DFT results

Compound	Symmetry	Functional	Heat of formation [eV per atom]
Si	Pm, monoclinic	PBE	0.09